Calculated properties

1. ordered Mg₀.₇₅Hg₀.₂₅Se [Cm]: DFT-HSE06 a-axis length 7.374 Å, lattice parameter b 4.259 Å, c-axis length 14.05 Å, theoretical density 4.506 g cm⁻³, mean distance to the closest neighbouring atom 2.590 Å, Mg–neighbour distance averaged over the 4 closest atoms 2.587 Å
2. In₈P₅As₂Sb [Amm2], neutral P on the In site (site 4 of 4), 32-atom supercell, referenced to the pure elements: PET-MAD-S 1.6 (machine-learned potential) formation energy E_f 2.7 eV